- Al2NP [R3m], +1.5% (0001) biaxial strain: DFT (PBEsol) lattice constant a 3.497 Å, unit-cell parameter c 17.30 Å, ρ_calc 2.690 g/cc, average nearest-neighbor distance ⟨d_NN⟩ 2.036 Å, distance from aluminum to the closest atom in its first coordination shell 1.901 Å, longest Al–neighbour distance in the first coordination sphere 2.081 Å